When a dilute Cu solute in Ti7N6 (R-3) is calculated with DFT-r2SCAN, the solution enthalpy ΔH_sol of copper is 2.81 eV, the enthalpy of solution of Cu at saturation is 2.81 eV, the Cu-induced volume change per dopant atom is 0.4 Å³ and the heat of solution at saturation minus that from the element is 0.00 eV.
We ran DFT-r2SCAN on Cu as a dilute alloying solute in hexagonal ordered Ta0.5Nb0.5Si2 (P6422, No. 181) and found that its solution enthalpy ΔH_sol of copper is 0.75 eV, its enthalpy of solution of Cu at saturation is 0.96 eV, its Cu-induced volume change per dopant atom is 1.1 Å³ and its heat of solution at saturation minus that from the element is 0.21 eV.
We ran DFT-r2SCAN on a dilute Cu solute in Ti3NbC3N (Pm-3m) and found that its solution enthalpy ΔH_sol of copper is 2.74 eV, its enthalpy of solution of Cu at saturation is 2.74 eV, its Cu-induced volume change per dopant atom is 9.7 Å³ and its heat of solution at saturation minus that from the element is 0.00 eV.
When Cu as a dilute alloying solute in cubic Zr8N7 (Fm-3m, No. 225) is calculated with DFT-r2SCAN, the solution enthalpy ΔH_sol of copper is 1.96 eV, the enthalpy of solution of Cu at saturation is 2.36 eV, the Cu-induced volume change per dopant atom is 9.4 Å³ and the heat of solution at saturation minus that from the element is 0.41 eV.